First-principles data

We ran PET-OMat-S (machine-learned potential) on Mn2NiS2Se [P3m1, no. 156] (-2% biaxial strain in the (11-20) plane) and found that its atomic volume is 15.1 Å³/atom.
When ZrWTe8 [P422, no. 89] is calculated with HSE06 hybrid DFT, the calculated Eg is 0.00 eV.
When B2 CoAl [Pm-3m] (at 5 GPa) is calculated with SevenNet-0 (machine-learned potential), the atomic volume is 11.3 Å³/atom.
We ran DFT (PBEsol) on SrZrZn4Sb4 [P2/m] (+1.5% biaxial strain in the (001) plane) and found that its longest Sb–neighbour distance in the first coordination sphere is 3.157 angstrom.
We ran DFT (PBEsol) on NaOH [R3m] (+1.5% shear strain between [0001] and [11-20]) and found that its nearest-neighbor distance averaged over all atoms is 1.387 angstrom, its shortest center-to-vertex distance in the Na coordination polyhedron is 2.213 angstrom and its longest Na–neighbour distance in the first coordination sphere is 2.378 angstrom.
When BiSbS3 [Cm] is calculated with DFT-LDA (remark: doubtful: it includes the strain energy of another functional's geometry), the ΔHf is -0.37 eV per atom.
When FePtGe2 [P21, no. 4] (+2.4% biaxial strain in the (001) plane) is calculated with r2SCAN meta-GGA, the net magnetization is 0.00 μB/atom.
When Cs2CuScI6 [Fm-3m, no. 225] is calculated with DFT (PBE), the directionally averaged hole effective mass (harmonic mean) is 0.705 m_0.
When KAsO2 [Pbcm, no. 57] (+2% biaxial strain in the (100) plane, other dimensions held) is calculated with PBE0@PBE, the calculated smallest direct gap is 5.992 eV.
We ran DFT (PBE) on ordered PbS0.5Se0.5 [R-3m, no. 166] (+1.5% uniaxial strain along [0001]) and found that its average lateral strain is -0.491 %.
We ran DFT (PBEsol) on InGe2NbO6 [P4/mmm, no. 123] and found that its atomic volume is 13.1 Å³/atom.
When ordered Mg0.5Cd0.5Sn0.5Ge0.5O3 [R3, no. 146] (-3% biaxial strain in the (0001) plane) is calculated with r2SCAN meta-GGA, the directionally averaged hole effective mass (harmonic mean) is 1.698 m_0, the total energy per atom referenced to zero strain is 26.11 meV per atom and the average in-plane stress (tensile positive) is -12.81 GPa.
When ordered Mg0.5Zn0.5O [P3m1, no. 156] is calculated with PBE+U, the lowest zone-center optical phonon frequency (negative if imaginary) is 138.6 cm⁻¹.
When ordered PbHgSe0.5Te1.5 [Cm, no. 8] is calculated with HSE06@PBE, the calculated Eg is 1.18 eV.
We ran MACE-MPA-0 (machine-learned potential) on ordered Sn0.5Si0.5O2 [P2, no. 3] (+0.8% biaxial strain in the (010) plane) and found that its atomic volume is 14.9 Å³/atom.
When Fe3Co2Ni7 [Pmmm] is calculated with MACE-MPA-0 (machine-learned potential), the lowest zone-center optical phonon frequency (negative if imaginary) is 109.8 cm⁻¹.
We ran DFT (PBE) on NbCd [Pmma, no. 51] (+1% biaxial strain in the (001) plane) and found that its density of electronic states g(E) within roughly 0.2 eV on either side of the Fermi level is 0.813 states/eV per atom and its mean carrier speed at the Fermi energy is 3.651 10⁵ m/s.
When Ta3Al5 [Pmmm] (+5.4% shear strain between [010] and [100]) is calculated with r2SCAN meta-GGA, the calculated Eg is 0.00 eV.
When BaVF5 [Pmma, no. 51] is calculated with PBE+U, the atomic volume is 16.0 Å³/atom.
We ran DFT-LDA on TiReTe4 [P-6m2] (at 0.5 GPa) and found that its calculated Eg is 0.00 eV.
When InTe [Fm-3m] (at 0.5 GPa) is calculated with DFT (PBEsol), the density of electronic states g(E) within roughly 0.2 eV on either side of the Fermi level is 0.444 states/eV per atom and the mean carrier speed at the Fermi energy is 10.45 10⁵ m/s.
We ran DFT (PBEsol) on ZnSiN2 [P3m1, no. 156] (+1.5% biaxial strain in the (0001) plane) (remark: without LO-TO splitting) and found that its top zone-centre optical mode is 982 cm⁻¹.
When TiMn5Sn2 [Amm2, no. 38] (+1.5% biaxial strain in the (100) plane) is calculated with DFT (PBE) (remark: doubtful), the atomic volume is 14.9 Å³/atom.
When ordered WS0.5Se1.5 [P2/m, no. 10] is calculated with optB88-vdW, the atomic volume is 20.8 Å³/atom.